Computed values

[PBE-1/2 on Cl 3p, Lu 4f and O 2p] lutetium oxychloride (LuOCl) (R-3m, rhombohedral), shells: Cl 3p Lu 4f O 2p: excess of the least direct gap over the band gap in PBE-1/2 on Cl 3p, Lu 4f and O 2p = 0.07 eV